Simulation summary

HfH₂ (101)/Sn (100) interface / r²SCAN+rVV10 / work of separation: 1.93 J/m^2 / minimum interfacial distance: 2.78 Å / work function difference (film minus the substrate): -0.271 eV
AlInP₂ (100) [zincblende (110)]/Ge (110) interface / r²SCAN+rVV10 / work of separation: 2.25 J/m^2 / minimum interfacial distance: 2.36 Å / interface dipole barrier: -0.159 eV
LaSn₃ (110)/Cu₂GeTe₃ (010) interface / r²SCAN+rVV10 / work of separation: 0.973 J/m^2 / minimum interfacial distance: 2.64 Å / work function difference (film minus the substrate): -1.31 eV
hexagonal MoTe₂ (0001)/SrS (100) interface / r²SCAN+rVV10 / work of separation: 0.352 J/m^2 / minimum interfacial distance: 3.75 Å / interface dipole barrier: 0.192 eV
Al (110)/CaIn₂P₂ (0001) interface, fit 2 / r²SCAN+rVV10 (remark: this method failed a lab check: work of separation) / work of separation: 1.52 J/m^2
anatase-type TiO₂ (101) with a Rh (111) overlayer / r²SCAN+rVV10 (remark: this method failed a lab check: a work of adhesion's change between two substrates) / work of separation: 1.16 J/m^2 / W_ad (capped at 2γ_metal): 1.16 J/m^2 / Young–Dupré contact angle: 124 degrees
tetragonal MoO₂ (100)/Ta₂O₅ (100) interface, fit 2 / r²SCAN+rVV10 (remark: this method failed a lab check: work of separation) / work of separation: 2.60 J/m^2
MgO (110) with a Ta (110) overlayer / r²SCAN+rVV10 (remark: this method failed a lab check: a work of adhesion's change between two substrates) / work of separation: 2.28 J/m^2 / W_ad (capped at 2γ_metal): 2.28 J/m^2 / Young–Dupré contact angle: 102 degrees
SrPd₅ (101̄0)/Nb₃Au (110) interface / r²SCAN+rVV10 / work of separation: 4.87 J/m^2 / minimum interfacial distance: 2.49 Å / work function difference (film minus the substrate): 1.16 eV
monoclinic Al₂O₃ (100)/PbZrO₃ (001) interface / r²SCAN+rVV10 / work of separation: 1.90 J/m^2 / minimum interfacial distance: 1.87 Å / interface dipole barrier: 1.27 eV
Xe (111)/CaMg₂As₂ (0001) interface, fit 2 / r²SCAN+rVV10 / work of separation: 0.154 J/m^2 / minimum interfacial distance: 3.45 Å / interface dipole barrier: -0.374 eV
FePt (001)/Sr₂Sn (001) interface / r²SCAN+rVV10 (remark: this method failed a lab check: work of separation) / work of separation: 2.39 J/m^2